DFT results

Within rev-vdW-DF2, HN(CH3)2 on the Al/Co-terminated (110) surface of CoAl (remark: this method missed its lab check on binding energies) is found to have a ΔG_ads (harmonic approximation, 200 °C, 10 Pa) of 0.24 eV, a ΔG_ads (harmonic approximation, 300 °C, 10 Pa) of 0.50 eV and a ΔG_ads (harmonic approximation, 400 °C, 10 Pa) of 0.76 eV. Ti(C6H6)2 adsorbed on the (110) facet of Al3Ti with Al as the terminating layer was studied in optB88-vdW//rev-vdW-DF2 (remark: the same calculation in rev-vdW-DF2 missed its lab check on binding energies), where its ΔG_ads (harmonic approximation, 200 °C, 10 Pa) equals 0.43 eV, its ΔG_ads (harmonic approximation, 300 °C, 10 Pa) equals 0.68 eV and its ΔG_ads (harmonic approximation, 400 °C, 10 Pa) equals 0.94 eV. Within rev-vdW-DF2, cyclo[CH2CH2CH2CH2CH2] adsorbed on Si-terminated MnP-type RhSi(011) (axes b < a < c) (remark: this method missed its lab check on binding energies) is found to have a ΔG_ads (harmonic approximation, 200 °C, 10 Pa) of 0.66 eV, a ΔG_ads (harmonic approximation, 300 °C, 10 Pa) of 0.90 eV and a ΔG_ads (harmonic approximation, 400 °C, 10 Pa) of 1.14 eV. Within optB88-vdW//rev-vdW-DF2, N2O_ads on nickel (111) (remark: the same calculation in rev-vdW-DF2 missed its lab check on binding energies) is found to have a ΔG_ads (harmonic approximation, 200 °C, 10 Pa) of 0.57 eV, a ΔG_ads (harmonic approximation, 300 °C, 10 Pa) of 0.82 eV and a ΔG_ads (harmonic approximation, 400 °C, 10 Pa) of 1.07 eV. Within r2SCAN+rVV10//rev-vdW-DF2, SiI2* on Si-terminated t-MoSi2(112) (remark: the same calculation in rev-vdW-DF2 missed its lab check on binding energies; a pose with a barely broken bond is lower; some starts fell apart, so it may be short-lived) is found to have a ΔG_ads (harmonic approximation, 200 °C, 10 Pa) of -1.33 eV, a ΔG_ads (harmonic approximation, 300 °C, 10 Pa) of -1.06 eV and a ΔG_ads (harmonic approximation, 400 °C, 10 Pa) of -0.79 eV. Al(C2H5)F2 adsorbed on Al/Ni-terminated NiAl(110) was studied in RPBE//rev-vdW-DF2 (remark: the same calculation in rev-vdW-DF2 missed its lab check on binding energies), where its ΔG_ads (harmonic approximation, 200 °C, 10 Pa) equals 0.42 eV, its ΔG_ads (harmonic approximation, 300 °C, 10 Pa) equals 0.70 eV and its ΔG_ads (harmonic approximation, 400 °C, 10 Pa) equals 0.97 eV. Al(CH3)Cl2 adsorbed on Rh(211) was studied in optB88-vdW//rev-vdW-DF2 (remark: the same calculation in rev-vdW-DF2 missed its lab check on binding energies; some starts fell apart, so it may be short-lived), where its ΔG_ads (harmonic approximation, 200 °C, 10 Pa) equals -1.32 eV, its ΔG_ads (harmonic approximation, 300 °C, 10 Pa) equals -1.05 eV and its ΔG_ads (harmonic approximation, 400 °C, 10 Pa) equals -0.78 eV. CF3CHO_ads on iridium (211) was studied in r2SCAN+rVV10//rev-vdW-DF2 (remark: the same calculation in rev-vdW-DF2 missed its lab check on binding energies), where its ΔG_ads (harmonic approximation, 200 °C, 10 Pa) equals -0.84 eV, its ΔG_ads (harmonic approximation, 300 °C, 10 Pa) equals -0.56 eV and its ΔG_ads (harmonic approximation, 400 °C, 10 Pa) equals -0.28 eV. CH3NH2_ads on molybdenum (321) was studied in r2SCAN+rVV10//rev-vdW-DF2 (remark: the same calculation in rev-vdW-DF2 missed its lab check on binding energies), where its ΔG_ads (harmonic approximation, 200 °C, 10 Pa) equals -0.28 eV, its ΔG_ads (harmonic approximation, 300 °C, 10 Pa) equals -0.04 eV and its ΔG_ads (harmonic approximation, 400 °C, 10 Pa) equals 0.19 eV. Within r2SCAN+rVV10//rev-vdW-DF2, AlHI2 adsorbed on Al-terminated θ-CuAl2(001) (remark: the same calculation in rev-vdW-DF2 missed its lab check on binding energies) is found to have a ΔG_ads (harmonic approximation, 200 °C, 10 Pa) of -0.81 eV, a ΔG_ads (harmonic approximation, 300 °C, 10 Pa) of -0.54 eV and a ΔG_ads (harmonic approximation, 400 °C, 10 Pa) of -0.27 eV. the CH2CHNH2–NiSi(010) adsorption system (nickel/silicon surface termination, Miller indices in the b < a < c setting) was studied in optB88-vdW//rev-vdW-DF2 (remark: the same calculation in rev-vdW-DF2 missed its lab check on binding energies), where its ΔG_ads (harmonic approximation, 200 °C, 10 Pa) equals -0.85 eV, its ΔG_ads (harmonic approximation, 300 °C, 10 Pa) equals -0.55 eV and its ΔG_ads (harmonic approximation, 400 °C, 10 Pa) equals -0.25 eV. Within optB88-vdW//rev-vdW-DF2, Sc(MeCp)3 adsorbed on Al/Sc-terminated Al3Sc(111) (remark: the same calculation in rev-vdW-DF2 missed its lab check on binding energies) is found to have a ΔG_ads (harmonic approximation, 200 °C, 10 Pa) of -0.20 eV, a ΔG_ads (harmonic approximation, 300 °C, 10 Pa) of 0.10 eV and a ΔG_ads (harmonic approximation, 400 °C, 10 Pa) of 0.41 eV. IrCl(CO)3 on the Al/Ir-terminated (110) surface of IrAl was studied in r2SCAN+rVV10//rev-vdW-DF2 (remark: the same calculation in rev-vdW-DF2 missed its lab check on binding energies; some starts fell apart, so it may be short-lived), where its ΔG_ads (harmonic approximation, 200 °C, 10 Pa) equals -2.01 eV, its ΔG_ads (harmonic approximation, 300 °C, 10 Pa) equals -1.71 eV and its ΔG_ads (harmonic approximation, 400 °C, 10 Pa) equals -1.40 eV. CH3CHCH2 adsorbed on Mo/N-terminated β-Mo2N(001) was studied in optB88-vdW//rev-vdW-DF2 (remark: the same calculation in rev-vdW-DF2 missed its lab check on binding energies), where its ΔG_ads (harmonic approximation, 200 °C, 10 Pa) equals -0.10 eV, its ΔG_ads (harmonic approximation, 300 °C, 10 Pa) equals 0.19 eV and its ΔG_ads (harmonic approximation, 400 °C, 10 Pa) equals 0.47 eV. cyclo[CH(SiH3)CHCHCHCH] adsorbed on Si-terminated C49-TiSi2(021) (axes a < c < b) was studied in rev-vdW-DF2 (remark: this method missed its lab check on binding energies), where its ΔG_ads (harmonic approximation, 200 °C, 10 Pa) equals -0.17 eV, its ΔG_ads (harmonic approximation, 300 °C, 10 Pa) equals 0.17 eV and its ΔG_ads (harmonic approximation, 400 °C, 10 Pa) equals 0.50 eV. SiF3CH3 on the Ru/Si-terminated CsCl-type RuSi(110) surface was studied in optB88-vdW//rev-vdW-DF2 (remark: the same calculation in rev-vdW-DF2 missed its lab check on binding energies), where its ΔG_ads (harmonic approximation, 200 °C, 10 Pa) equals 0.76 eV, its ΔG_ads (harmonic approximation, 300 °C, 10 Pa) equals 0.98 eV and its ΔG_ads (harmonic approximation, 400 °C, 10 Pa) equals 1.20 eV. Within r2SCAN+rVV10//rev-vdW-DF2, MeCpH adsorbed on Ru(0001) (MeCpH: 1-methylcyclopentadiene) (remark: the same calculation in rev-vdW-DF2 missed its lab check on binding energies) is found to have a ΔG_ads (harmonic approximation, 200 °C, 10 Pa) of -1.40 eV, a ΔG_ads (harmonic approximation, 300 °C, 10 Pa) of -1.11 eV and a ΔG_ads (harmonic approximation, 400 °C, 10 Pa) of -0.82 eV. CH3F adsorbed on Al-terminated γ-TiAl(110) was studied in optB88-vdW//rev-vdW-DF2 (remark: the same calculation in rev-vdW-DF2 missed its lab check on binding energies), where its ΔG_ads (harmonic approximation, 200 °C, 10 Pa) equals 0.72 eV, its ΔG_ads (harmonic approximation, 300 °C, 10 Pa) equals 0.92 eV and its ΔG_ads (harmonic approximation, 400 °C, 10 Pa) equals 1.11 eV. SiI2 adsorbed on Si-terminated NbSi2(10-12) was studied in rev-vdW-DF2 (remark: this method missed its lab check on binding energies; the surface itself rearranges; some starts fell apart, so it may be short-lived), where its ΔG_ads (harmonic approximation, 200 °C, 10 Pa) equals -1.07 eV, its ΔG_ads (harmonic approximation, 300 °C, 10 Pa) equals -0.80 eV and its ΔG_ads (harmonic approximation, 400 °C, 10 Pa) equals -0.53 eV. N2 on the N/Ti-terminated (100) surface of TiN was studied in r2SCAN+rVV10//rev-vdW-DF2 (remark: the same calculation in rev-vdW-DF2 missed its lab check on binding energies), where its ΔG_ads (harmonic approximation, 200 °C, 10 Pa) equals 0.52 eV, its ΔG_ads (harmonic approximation, 300 °C, 10 Pa) equals 0.73 eV and its ΔG_ads (harmonic approximation, 400 °C, 10 Pa) equals 0.94 eV. SiI3CH2CHCH2 on the Co/Si-terminated (100) surface of CoSi was studied in optB88-vdW//rev-vdW-DF2 (remark: the same calculation in rev-vdW-DF2 missed its lab check on binding energies), where its ΔG_ads (harmonic approximation, 200 °C, 10 Pa) equals -0.77 eV, its ΔG_ads (harmonic approximation, 300 °C, 10 Pa) equals -0.45 eV and its ΔG_ads (harmonic approximation, 400 °C, 10 Pa) equals -0.13 eV. Within RPBE//rev-vdW-DF2, SiO adsorbed on the (110) facet of Mo5Si3 with Si as the terminating layer (remark: the same calculation in rev-vdW-DF2 missed its lab check on binding energies) is found to have a ΔG_ads (harmonic approximation, 200 °C, 10 Pa) of -0.41 eV, a ΔG_ads (harmonic approximation, 300 °C, 10 Pa) of -0.16 eV and a ΔG_ads (harmonic approximation, 400 °C, 10 Pa) of 0.09 eV. Within r2SCAN+rVV10//rev-vdW-DF2, AlH2I_ads on copper (111) (remark: the same calculation in rev-vdW-DF2 missed its lab check on binding energies) is found to have a ΔG_ads (harmonic approximation, 200 °C, 10 Pa) of -1.20 eV, a ΔG_ads (harmonic approximation, 300 °C, 10 Pa) of -0.94 eV and a ΔG_ads (harmonic approximation, 400 °C, 10 Pa) of -0.69 eV. Within r2SCAN+rVV10//rev-vdW-DF2, CH3Cl adsorbed on the (110) facet of Mo3Si with Si as the terminating layer (remark: the same calculation in rev-vdW-DF2 missed its lab check on binding energies) is found to have a ΔG_ads (harmonic approximation, 200 °C, 10 Pa) of 0.54 eV, a ΔG_ads (harmonic approximation, 300 °C, 10 Pa) of 0.76 eV and a ΔG_ads (harmonic approximation, 400 °C, 10 Pa) of 0.97 eV.